Simulation summary

* diamond cubic Si (space group Fd-3m), S on Si's site next to interstitial H, charge 0, spin 1/2, about C3v symmetry, nucleus: Si with 4 Si at 2.35 to 2.36 Å, 3.86 Å from the atom with the most spin, mean of 3 alike: PBEsol on HSE06 geometries (remark: the cell is far too small for this state) net spin on the atom (in its Voronoi cell) 0.009 electrons
* gallium monoarsenide, Os_Ga defect, charge 0, spin 1/2, about C3v symmetry, nucleus: Os with 4 As at 2.38 to 2.40 Å, part of the defect and with the most spin: r2SCAN on HSE06 geometries (remark: sensitive to the k-mesh) net spin on the atom (in its Voronoi cell) 0.498 electrons
* 4H-carborundum, substitutional F on the C site next to substitutional vanadium on the Si site, 4H polytype, charge +3, spin 1/2, on the quasi-cubic site of C and the quasi-cubic site of Si, about C1 symmetry, nucleus: Si with 4 C at 1.86 to 1.90 Å, 3.23 Å from the atom with the most spin: HSE06 net spin on the atom (in its Voronoi cell) 0.004 electrons, net s spin on the atom (in its PAW sphere) 0.001 electrons, net p spin on the atom (in its PAW sphere) 0.001 electrons
* monoclinic HfO2 (space group P21/c), Ca on Hf's site next to F on O's site, charge 0, spin 1/2, on the O site with 3 Hf at a mean 2.08 Å, about C1 symmetry, nucleus: Hf with 7 O at 2.04 to 2.24 Å, 3.19 Å from the atom with the most spin: HSE06 (remark: this charge is never the stable one) net spin on the atom (in its Voronoi cell) -0.003 electrons, net d spin on the atom (in its PAW sphere) -0.003 electrons
* monoclinic zirconium(IV) oxide, N_O-Ti_Zr associate, charge +2, spin 1/2, on the O site with 3 Zr at a mean 2.09 Å, about C1 symmetry, nucleus: Ti with 6 O at 1.92 to 2.28 Å and 1 N at 2.02 Å, part of the defect, 2.02 Å from the atom with the most spin: HSE06 net spin on the atom (in its Voronoi cell) -0.037 electrons, net s spin on the atom (in its PAW sphere) -0.001 electrons, net p spin on the atom (in its PAW sphere) -0.002 electrons, net d spin on the atom (in its PAW sphere) -0.039 electrons
* indium monophosphide, O_P-Hᵢ associate, charge +1, spin 1/2, about C3v symmetry, nucleus: In with 1 O at 2.39 Å, 3 P at 2.52 to 2.55 Å and 1 H at 2.70 Å, 2.7 Å from the atom with the most spin, mean of 3 alike: HSE06 (remark: this charge is never the stable one) net spin on the atom (in its Voronoi cell) 0.021 electrons, net s spin on the atom (in its PAW sphere) 0.002 electrons, net p spin on the atom (in its PAW sphere) 0.018 electrons
* A-type lanthanum sesquioxide, Y_La-Oᵢ associate, charge -1, spin 1/2, about Cs symmetry, nucleus: La with 8 O at 2.37 to 3.21 Å, 2.39 Å from the atom with the most spin, mean of 2 alike: PBEsol on HSE06 geometries (remark: this charge is never the stable one) net spin on the atom (in its Voronoi cell) -0.007 electrons
* beta-trisilicon tetranitride, Se_N defect, charge +2, spin 1/2, on the N site with 3 Si at a mean 1.73 Å, about C3h symmetry, nucleus: Se with 3 Si at 2.25 Å, part of the defect and with the most spin: r2SCAN on HSE06 geometries net spin on the atom (in its Voronoi cell) 0.493 electrons